Computed values

Sb2 cluster on freestanding monolayer MoS₂ with one in 16 top S atoms missing, minimum-energy piled-up or vertical arrangement by r2SCAN+rVV10 → min. d(Sb–Sb), intracluster 2.69 Å, nearest-neighbor distance to a surface Mo atom 2.69 Å, cluster charge by Bader (QTAIM) partitioning 0.22 e, total Hirshfeld spin moment of the cluster 1.7 Bohr magnetons, E_adh (vs. isolated cluster at its as-adsorbed geometry, positive if bound) 2.21 eV